A C atom (in a molecule with no bond to the surface; bonded to 3 F and C) of intact adsorbed CF3COOH on α-cristobalite SiO2 (101) with a trimethylsiloxy grafting density of 2.4 nm⁻² and a surface OH density of 2.4 nm⁻² (adsorption density 0.61 nm⁻²) was studied in r2SCAN on r2SCAN+rVV10 geometries (remark: one of several forms of this termination; at best metastable, as a reacted form is lower), where its Bader charge of C (ground state) equals 1.90 e, its Bader charge of C (with the core hole, counting its charge) equals 0.95 e and its adsorbate's gain of Bader electrons with the core hole (which overstates the charge transfer) equals 0.07. Within r2SCAN on r2SCAN+rVV10 geometries, a C atom (in C4H13N2OZr; bonded to 3 H and N; one of 4 alike) of the adsorbed product of the step O-Zr(NMe2)3* + H2O → O-Zr(NMe2)2(OH)* + HNMe2 (earlier: Zr(NMe2)4 binds at O-H and loses NMe2 as HNMe2) on hydroxylated monoclinic HfO2(-111) surface (2.3 terminal OH/nm², 2.3 bridging OH/nm²) (adsorption density 0.76 nm⁻²) (remark: the product may have lower forms) is found to have a Bader charge of C (ground state) of 0.19 e, a Bader charge of C (with the core hole, counting its charge) of -0.84 e, an adsorbate's gain of Bader electrons with the core hole (which overstates the charge transfer) of 0.20 and a range of the initial-state C 1s shifts over the like atoms (highest less lowest) of 0.19 eV. Within r²SCAN, a vanadium substitutional on Si adjacent to an Al substitutional on Si in 4H-SiC (4H polytype, charge 0, on the Si site with 4 C at 1.89 to 1.90 Å and the Si site with 4 C at 1.88 to 1.89 Å, atom: C with 1 V at 1.88 Å, 2 Si at 1.88 Å and 1 Al at 2.03 Å, 1.9 Å from the defect) is found to have a Bader charge of C (ground state) of -2.29 e and a change in the Bader charge of C (from the perfect crystal) of 0.44 e.